Simulation summary

Task: estimate the PBEsol result for stannite-type CdCu2SiTe4 (+2.4% uniaxial strain parallel to [110]).
Answer: mean atomic volume 27.7 Å³/atom